DFT results

With DFT (LDA), we obtain for the antipolar Pbca phase of ZrO2 with 6.25% Si substitution on the cation sublattice (film constrained in plane to the (111) net of the polar phase, biaxially strained by +3%, own lowest-energy orientation, alloy modeled by one Zr30Si2O64 SQS) (remark: not checked against measurements) a pseudocubic lattice parameter, shortest axis of 5.060 Å, a length of the middle pseudocubic axis of 5.077 Å and a largest of the three pseudocubic cell lengths of 5.238 Å.
With transition-state theory on ωB97M-V with Lindemann falloff, we obtain for the gas-phase reaction Sc(acac)3 → Sc(CH3C(O)CHC(CH2)O)(acac) + Hacac (Hacac: acetylacetone (enol), acac: acetylacetonate) (remark: this method missed its lab check on main-group rates; the saddle lies below the separated products) a log10 of the upper limit to the rate constant in s⁻¹ at 300 °C in 100 Pa of N2 of -7.0.
Calculations on one lead atom on free-standing monolayer 1H-WS2 with a vacancy of one tungsten and all its six sulfur neighbours (landing site, 74 atoms in the sheet supercell) with r2SCAN+rVV10 yield an ε_HOMO relative to E_vac on the atom's side of -5.78 eV and a lowest unoccupied molecular orbital (LUMO) energy with respect to the vacuum on the atom's side of the sheet of -5.24 eV.
Calculations on the 11 O atoms (those within 4 Å of the defect) at interstitial H (charge -1; as H on metal; nearest metals Zn at 1.6 Å, In at 2.0 Å, Zn at 2.5 Å, Zn at 2.5 Å and Ga at 3.0 Å) in amorphous InGaZnO4 with DFT (r2SCAN) (remark: not checked against measurements; a learned potential made the glass; usually not the lowest form at this charge; without the cell's charged background, about 0.2 eV higher per unit of positive charge) yield an average O 1s XPS binding-energy shift (initial-state approximation, referenced to the same atoms without the defect) of -0.20 eV.
With LAK on r2SCAN geometries, we obtain for an In atom (with a share of the trapped electrons; neighbours O at 2.07, 2.21, 2.31 and 2.37 Å; nearest metal In at 2.75 Å; 5.71 Å from the defect) at interstitial H (charge -1; as a hydroxyl; nearest metals In at 2.6 Å, In at 2.7 Å, In at 3.0 Å, Zn at 3.0 Å and In at 3.2 Å) in In-Ga-Zn oxide (amorphous, 4:2:3 metal atomic ratio) (remark: such values missed their lab check, which had only other elements; a learned potential made the glass; metals trap two of the electrons, and in HSE06 such forms are almost never as stable as charge +1) a C_Q(¹¹⁵In) of -339 MHz and a η (EFG) of 0.25.
With DFT (r2SCAN), we obtain for Hf at the Al position in sapphire (Al2O3) (net charge +1 e) an O Bader charge (mean of 3 atoms, 2.0 Å from defect centre) of -1.54 e, an O Bader charge (mean of 3 atoms, 2.1 Å from defect centre) of -1.58 e, a net Bader charge of one aluminum atom located 2.8 Å from the centre of the defect of 2.51 e, an Al Bader charge (mean of 3 atoms, 2.9 Å from defect centre) of 2.51 e, an O Bader charge (mean of 3 atoms, 3.2 Å from defect centre) of -1.67 e and an Al Bader charge (mean of 2 atoms, 3.3 Å from defect centre) of 2.51 e.
With transition-state theory on rev-vdW-DF2//r2SCAN+rVV10, we obtain for the reaction O-H* + HfCp(NMe2)3 → O-Hf(C5H5)(NMe2)2* + HNMe2 (HfCp(NMe2)3 = (cyclopentadienyl)tris(dimethylamido)hafnium) at a full inhibitor layer of bis(dimethylamino)dimethylsilane (bound by SiMe2(NMe2)2 + H* → SiC4H12N* + C2H7N; 2.1 per nm²) on amorphous SiO2 with 4.1 OH/nm² (1.45 nm² supercell, gas pressure 10 Pa) (remark: not checked against measurements; an unconfirmed saddle; includes a rearrangement of the surface; one patch of a glass that a learned potential made; the slab has a lower form; with estimated vibrations) a log10 of the backward rate constant (s⁻¹) at 250 °C of 6.5.
Calculations on wurtzite GaN with 12.5% Li and 25% Si on the cation sublattice (fully relaxed, single Ga30Si12Li6N48 SQS, single domain) with DFT (LDA) (remark: the same calculation in r2SCAN+rVV10 missed its lab check) yield a piezoelectric strain coefficient d33 of 3.1 pm/V, a piezoelectric strain coefficient d31 of -1.5 pm/V, a piezoelectric strain coefficient d15 of -3.0 pm/V and a d33,f piezo coefficient of a clamped thin film (c-axis direction) of 2.30 pm/V.
Calculations on O vacancy near the amorphous HfO2/amorphous InGaZn4O7 interface (a-HfO2 side of interface 1, d = 0.2 Å) with HISS (remark: one site in one model; one charge is only metastable; the defect moves or rebonds away from this site; a lower structure may be missing; the same calculation in HSE06 missed its lab check) yield an E(+2/0) − EV, with EV of amorphous InGaZn4O7 of 5.21 eV.
Calculations on the gas-phase reaction [Sc(nPr)3]2 → 2 Sc(nPr)3 with a collision-limit estimate on ωB97M-V//PBE0-D3(BJ) (remark: not checked against measurements) yield a log10 k∞ (s⁻¹), upper bound, 200 °C of -2.1, a log10 k∞ (s⁻¹), upper bound, 300 °C of 1.6 and a log10 k∞ (s⁻¹), upper bound, 400 °C of 4.3.
Calculations on the reaction Ni(tmeda)* → Ni(CH3N(CH2)CH2CH2N(CH3)CH3)* + H* on Al/Ni-terminated NiAl(110) (tmeda: tetramethylethylenediamine) with r2SCAN+rVV10//rev-vdW-DF2 (remark: the same calculation in rev-vdW-DF2 missed its lab check; the barrier may be too low, as DFT didn't follow the whole path) yield a transition-state energy relative to the adsorbed reactant of 0.96 eV.
With DFT (r2SCAN), we obtain for off-center H_Si in orthorhombic RhSi [Pnma] a relaxation volume V_rel calculated with a supercell of 192 lattice sites of -4.0 Å³, a shortest defect–Rh distance of 1.79 Å, a H defect-atom offset from the site center, Δr of 1.09 Å and a net atomic charge of the H defect atom from Bader analysis of -0.19 e.
Calculations on the gas-phase ion-pair formation e⁻ + Ti(CF3)(OMe)3 → Ti(OMe)3⁺ + CF3⁻ + e⁻ with PBE0-D3(BJ)//ωB97X-D3(BJ) (remark: not checked against measurements) yield a minimum energy thermochemically required for the reaction at 0 K of 7.60 eV.
With HSE06 (partly with r2SCAN force constants) + T-matrix and Boltzmann transport, we obtain for Cl at the P position in zincblende GaP [F-43m] (+2 charge state, 1 × 10²⁰ defects per cm³, excluding phonon scattering by free carriers) (remark: the same calculation in r2SCAN missed its lab check on dopants that give free carriers; the defect's scattering is probably a little low) a lattice thermal conductivity κL at 200 K of 52.3 W/m·K, a lattice thermal conductivity κL at 400 K of 29.3 W/m·K and a lattice thermal conductivity κL at 600 K of 21.1 W/m·K.
Calculations on a bilayer of WSSe (S-W-Se from the bottom) on WSSe (Se-W-S from the bottom) in AbA AbA stacking (atomic planes listed from the bottom, A/B/C for anions and a/b/c for cations) with optB86b-vdW (remark: not checked against measurements; sensitive to the choice of valence shells) yield an energy relative to AbA BcB stacking of 72.37 meV per unit cell and a perpendicular distance between facing atomic planes of neighbouring layers of 3.641 Å.
With r2SCAN+rVV10, we obtain for the reaction MoCl5 → MoCl4* + Cl* at a full inhibitor layer of 3-hexyne (bound by hexyne → C6H9* + ½ H2; 3.4 per nm²) on clean W(110) surface (1.48 nm² supercell) (remark: not checked against measurements; the inhibitors move aside, over an unknown barrier) a reaction energy with the products still adsorbed, referenced to the separated reactants of -0.31 eV.